1. α-quartz SiO2 (P3221), S on O's site next to Zr on Si's site, charge +1, spin 1/2, about C1 symmetry, nucleus: Si with 3 O at 1.60 Å and 1 S at 2.13 Å, 2.13 Å from the atom with the most spin: PBEsol on HSE06 geometries (remark: the isotropic part lacks core polarization) ²⁹Si Fermi contact term 24.6 MHz, silicon-29 dipolar hyperfine coupling constant (A∥ − A_iso)/2 0.45 MHz
2. CuAl2 (I4/mcm, #140), Sn randomly substituted for Al, defect-to-lattice-site ratio 6.2:100, corresponding to 9% of the aluminum positions: PBEsol mass per unit volume 4.97 g cm⁻³, volume change relative to the perfect crystal with the same number of lattice sites (uncertainty at least 0.5 percentage points) 3.5 %
3. CH3N(CH3)NH_ads on platinum (111): rev-vdW-DF2 (remark: this method missed its lab check) ΔE_f (vs. CH4(g), NH3(g), H2(g)) 2.10 eV
4. zinc-blende SiGe, manganese at an interstitial site, alloy with ordered site occupancies, in the most stable geometry found along its diffusion pathway: PBEsol (remark: not checked against measurements) defect relaxation volume for q = 0 2.8 Å^3
5. isolated slab with 6 metal-atom layers built from bulk ferroelectric Pca21 Hf0.5Zr0.5O2 in the (111) orientation, P ∥ c, Hf/Zr layer-ordered, 1×2 supercell, passivated by 2 OH⁻ on the +P face and 2 H⁺ on the −P face, 2 Y_Hf + 1 V_O per 91 Å², dopants in the top cation layer of the −P face: LDA on r2SCAN+rVV10 geometries (remark: not checked against measurements; includes a lasting rearrangement of the host; sensitive to the arrangement of H) ΔE_vac(doped) − ΔE_vac(undoped) with ΔE_vac taken as positive minus negative polar face 0.50 eV
6. CH3O adsorbed on Rh(211) precovered with 1.7 acac per nm², 1.78 nm² cell, acac: acetylacetonate: r2SCAN+rVV10//rev-vdW-DF2 (remark: the same calculation in rev-vdW-DF2 missed its lab check on clean surfaces; the slab's lower magnetic state isn't used) ΔE_f (vs. CH4(g), H2O(g), H2(g)) 0.38 eV
7. HfZrO4 (Pc, #7), tantalum atom occupying a hafnium lattice site, μ_tot(q = -1) = 2 μB, μ_tot(q = -2) = 1 μB: DD-r2SCAN (remark: one charge is never the lowest (negative U); such values missed their lab check) vertical defect-to-conduction-band transition energy, initial charge -2 2.26 eV
8. amorphous phase of In-Ga-Zn-O with 1:4:1 cation stoichiometry, In atom (neighbours O at 2.03, 2.15, 2.16, 2.18, 2.32 and 2.34 Å; nearest metal Ga at 2.97 Å; 2.87 Å from the defect) at interstitial H (charge +1; as a hydroxyl; nearest metals Ga at 2.2 Å, Zn at 2.4 Å, Ga at 2.7 Å, In at 2.8 Å and In at 2.9 Å): HSE06 ΔSCF on r2SCAN geometries (remark: not checked against measurements; a learned potential made the glass; without the cell's charged background, about 0.2 eV higher per unit of positive charge) XPS chemical shift ΔE_b of the In 3d level relative to its mean in the defect-free film -0.01 eV
9. inward diffusion of C at the Al-terminated NiAl(100) surface, 1.5 C atoms/nm², from its most stable site up to 2.15 Å deep to that 2.15 to 4.3 Å deep: rev-vdW-DF2 (remark: not checked against measurements; a host atom moved far off its site; metastable, as a structure with a displaced host atom lies lower; not the effective barrier, as the route passes a lower minimum that would trap the atom) energy of the saddle point relative to the starting site, without zero-point energy 0.70 eV
10. ZrSi2 (Cmcm, #63), C49 structure, axes c < a < b, in tension along [100], other stresses relaxed: r²SCAN (remark: past the first instability in r2SCAN) volumetric strain at a tensile strain of 25% 8.8 %
11. adsorbate-free Co (0001) facet, surface Co atom (bonded to 9 Co, and to N of the adsorbate; 0.1 Å above the adsorbate-free surface's top heavy atom; one of 3 alike) beside the adsorbed product of the step NMe2* → NMe* + CH3* (earlier: NMe2 is adsorbed alone), areal coverage of 1.19 per square nanometer: PBEsol ΔSCF on r2SCAN+rVV10 geometries (remark: its lab check passed, but had no case like this; its calibration, in a metal, may not carry over; the product may have lower forms; about the mean of a spin-split line) Co 2p3/2 BE (vs. E_F, one-point calibration to experiment) 778.31 eV
12. SiClI2* dissociation to SiI2* and Cl* on NiSi(010) with mixed Ni/Si termination (indexed with b < a < c): harmonic transition-state theory on RPBE//rev-vdW-DF2 log10(k_f/s⁻¹) at 200 °C 8.7, log10(k_f/s⁻¹) at 300 °C 9.4, log10(k_f/s⁻¹) at 400 °C 9.9, log10 of the reverse rate constant in s⁻¹ at 300 °C, per site at unit coverages 2.8
13. IrSi (Pnma, #62), ruthenium atom occupying a silicon lattice site, Δμ_i ≤ 0 and vacancy E_f ≥ 0 as the only bounds on the rich limits, no limits from other compounds: optB86b-vdW on r2SCAN geometries (remark: not checked against measurements) heat of solution of bulk ruthenium at the Ir-rich limit 2.13 eV, heat of solution of bulk ruthenium at the Si-rich limit 3.43 eV
14. (0001) face of wurtzite-structure ZnO after hydroxylation, carrying 5.6 OH bridges per nm², O atom (in CHO; bonded to C, and to Zn of the surface) of reacted HCOOH (split into OH (on Zn) and CHO (on O and Zn)), areal coverage of 0.92 per square nanometer: r2SCAN ΔSCF on r2SCAN+rVV10 geometries (remark: the slab has an unscreened polarization field; other products may be lower) final-state relaxation term in BE(O 1s) − BE(substrate O 1s) 1.32 eV
15. an α-In2Se3-type monolayer of Al2Se2Te (Se-Al-Te-Al-Se from the bottom), in a form with sixfold metals and the middle anion off-centre, on its own relaxed lattice: r²SCAN (remark: not checked against measurements) energy difference ΔE with respect to the polar phase 22.78 meV per 5-atom cell
16. the aqueous cleavage of the Si-O bond of Si(CH3)(OH)2-OSiH3 (a cluster model of a low-k organosilicate) by H3PO4 with H3O⁺, 3 further explicit waters, etchant at 1 mol/L, its parts already together, an alternative to the lowest path found, direct path with no adduct: PBE0-D3(BJ)/SMD//B3LYP-D4 (remark: this method missed its lab check) Gibbs free energy barrier at 25 °C (largest rise from the reactants or any preceding minimum) 77.5 kJ mol⁻¹